{"compound": "cubic CsPbBr₃", "space_group": "#221", "system": "+1.6% uniaxial strain along [111], other dimensions held", "method": "DFT (r2SCAN)", "mean distance to the nearest neighbour [Å]": 3.231, "shortest distance from Pb to its first shell of neighbours [Å]": 2.988, "longest distance from Pb to its first shell of neighbours [Å]": 2.988}
{"compound": "HfSi3O8", "space_group": "P2", "system": "+1.5% biaxial strain in the (001) plane, other dimensions held", "method": "DFT (PBE)", "mean distance to the nearest neighbour [Å]": 1.812, "shortest distance from O to its first shell of neighbours [Å]": 1.727, "longest distance from O to its first shell of neighbours [Å]": 2.026}
{"compound": "ordered Sn₀.₂₅Si₀.₂₅Ge₀.₅", "space_group": "#156", "system": "+3% uniaxial strain along [11-20], other dimensions held", "method": "DFT (LDA)", "mean distance to the nearest neighbour [Å]": 2.469, "shortest distance from Si to its first shell of neighbours [Å]": 2.412, "longest distance from Si to its first shell of neighbours [Å]": 2.564}
{"compound": "LaCu2InO4", "space_group": "C2/m", "system": "+2% biaxial strain in the (001) plane, other dimensions held", "method": "DFT (PBE)", "mean distance to the nearest neighbour [Å]": 1.971, "shortest distance from In to its first shell of neighbours [Å]": 2.216, "longest distance from In to its first shell of neighbours [Å]": 2.335}
{"compound": "cadmium indium aluminum oxide CdInAlO₄", "space_group": "#74", "system": "+1.12% shear strain between [001] and [100]", "method": "DFT (PBE)", "mean distance to the nearest neighbour [Å]": 2.023, "shortest distance from In to its first shell of neighbours [Å]": 2.164, "longest distance from In to its first shell of neighbours [Å]": 2.212}
{"compound": "cubic perovskite RbCdF₃", "system": "on the lattice of CsCdF3", "method": "DFT (PBEsol)", "mean distance to the nearest neighbour [Å]": 2.421, "mean distance from the Rb site to its 12 nearest neighbours [Å]": 3.162}
{"compound": "ordered Ga₀.₂₅Al₀.₇₅N", "space_group": "#8", "system": "+2.4% biaxial strain in the (001) plane, other dimensions held", "method": "DFT (PBEsol)", "mean distance to the nearest neighbour [Å]": 1.923, "shortest distance from Al to its first shell of neighbours [Å]": 1.914, "longest distance from Al to its first shell of neighbours [Å]": 1.943}
{"compound": "lithium nitride Li₃N", "space_group": "#191", "system": "+2% biaxial strain in the (0001) plane, other dimensions held", "method": "DFT (PBE)", "mean distance to the nearest neighbour [Å]": 2.036, "shortest distance from Li to its first shell of neighbours [Å]": 1.932, "longest distance from Li to its first shell of neighbours [Å]": 2.140}